Cd2SSe (P-4m2) by r²SCAN -> unit-cell edge length a 4.251 Å, lattice constant c 11.98 Å, ρ<sub>calc</sub> 5.152 g/cm3, average nearest-neighbor distance ⟨d<sub>NN</sub>⟩ 2.590 Å
Rb<sub>2</sub>Cu<sub>2</sub>HfS<sub>4</sub> (C222) by HSE06 -> unit-cell edge length a 5.768 Å, unit-cell parameter b 13.51 Å, lattice constant c 5.766 Å, ρ<sub>calc</sub> 4.470 g/cm3, average nearest-neighbor distance ⟨d<sub>NN</sub>⟩ 2.642 Å, d<sub>min</sub>(Hf–first shell) 2.379 Å